Simulation summary

SbAlPAs (Cc), constrained to the TlAlPAs lattice / HSE / density of states within about 0.2 eV of the Fermi level 0.168 states/eV per atom